Computed values

formula; symmetry; case; theory; result
Fe2Co3Sn; P-3m1; on the lattice of Fe2Co3Ge; optB88-vdW; "DOS within ~0.2 eV of EF 1.229 states/eV per atom; spin polarisation in the vicinity of the Fermi level -70.16 %; maximum local spin moment 2.665 μ_B"
Rh2Ni3; Immm; -1% biaxial strain in the (100) plane; DFT-PBEsol; "DOS within ~0.2 eV of EF 1.887 states/eV per atom; maximum local spin moment 0.000 μ_B; E(ε) − E(0) 1.973 meV/atom"
VMoIrAu; Pmmm; fixed VMoIrRh cell; DFT-r2SCAN; "DOS within ~0.2 eV of EF 0.649 states/eV per atom; ⟨vF⟩ 4.011 10⁵ m/s; direction-averaged Drude plasma frequency 5.386 eV; (ρλ)_avg over directions 9.428 10⁻¹⁶ Ω m²"
Nb₅V₂; R-3m; -; HISS; DOS within ~0.2 eV of EF 1.071 states/eV per atom
NbSnS₂Se₂; P-6m2; under 2 GPa pressure; HSE06+D3(BJ); DOS within ~0.2 eV of EF 0.414 states/eV per atom
PtRhAl₂; I-4m2; fixed PtNiAl₂ cell; DFT-HSE06; "DOS within ~0.2 eV of EF 0.342 states/eV per atom; ⟨vF⟩ 7.067 10⁵ m/s"
ZrMoW₄; F-43m; -; DFT-r2SCAN; "DOS within ~0.2 eV of EF 1.020 states/eV per atom; direction-averaged Drude plasma frequency 3.807 eV; (ρλ)_avg over directions 12.00 10⁻¹⁶ Ω m²"
Zr3Ti3Sn2Si; P-62m; -; WC; DOS within ~0.2 eV of EF 0.548 states/eV per atom
Mg₄RhPd₂Au; R-3m; under uniaxial strain of -1% in the [0001] direction; r2SCAN+SOC; "DOS within ~0.2 eV of EF 0.401 states/eV per atom; E(ε) − E(0) 0.875 meV/atom; tension-positive uniaxial stress -1.770 GPa"
PbSi₄C; Imm2; under uniaxial strain of -1.2% in the [010] direction; r2SCAN+SOC; "DOS within ~0.2 eV of EF 0.249 states/eV per atom; E(ε) − E(0) 1.157 meV/atom; tension-positive uniaxial stress -1.641 GPa"
Ni2Si; Fm-3m; on the lattice of Ir2Si; SCAN+rVV10; "DOS within ~0.2 eV of EF 0.562 states/eV per atom; ⟨vF⟩ 5.117 10⁵ m/s; spin polarisation in the vicinity of the Fermi level 25.91 %; maximum local spin moment 0.185 μ_B"
V₂Ru₃Zn; P4/mmm; under uniaxial strain of -2.4% in the [001] direction; DFT-PBEsol; "DOS within ~0.2 eV of EF 0.682 states/eV per atom; E(ε) − E(0) 6.454 meV/atom; tension-positive uniaxial stress -6.505 GPa"
LaY₂NC₂; P-3m1; (0001) biaxial strain, ε = +2%; AM05; "DOS within ~0.2 eV of EF 1.075 states/eV per atom; E(ε) − E(0) 9.479 meV/atom; average in-plane stress (σxx + σyy)/2 (tensile > 0) 4.290 GPa"
FeRh2In; P4/mmm; at 9 GPa; vdW-DF2; "DOS within ~0.2 eV of EF 0.780 states/eV per atom; ⟨vF⟩ 2.485 10⁵ m/s; spin polarisation in the vicinity of the Fermi level -66.93 %; maximum local spin moment 3.182 μ_B"
Hf2ZrVN4; P3m1; on the lattice of Hf2ZrTaN4; DFT (LDA); DOS within ~0.2 eV of EF 0.512 states/eV per atom
Y₃PdAg₂; P4/mmm; under 1.5 GPa pressure; DFT-PBEsol; DOS within ~0.2 eV of EF 0.718 states/eV per atom